- TbRhZn (Pnma): r2SCAN position of the reflectivity dip 440 nm, R at the reflectance dip 54 %
- Ta2Ru5GaB2 (P4/mbm): r2SCAN reflectance (λ = 450 nm) 51 %, reflectance (λ = 550 nm) 52 %, reflectance (λ = 633 nm) 51 %, reflectance (λ = 650 nm) 51 %
- Hf2NbNi (P4/mmm): r2SCAN formation energy per atom -0.15 eV atom⁻¹
- ScPd14Ga (P4/mmm): r2SCAN distance between the nearest palladium and gallium atoms 2.74 Å, minimum Pd–Pd interatomic distance 2.75 Å, distance between the nearest scandium and palladium atoms 2.76 Å
- Mg14NiAlO16 (Pmmm): r2SCAN+U magnetic moment 0.00 Bohr magnetons per atom
- FeNi6Pd (P-6m2): r2SCAN CIE 1976 lightness 86, a* -1, b* value 2, C* value in CIELAB color space 2
- LaNb2Co9 (R-3m): r2SCAN N(EF) 1.25 per eV per atom
- CaPdBi2 (Cmcm): r2SCAN+rVV10 energy width ΔE of the hyperbolic window 0.00 eV, average imaginary part of the interband relative permittivity (800–2500 nm) 30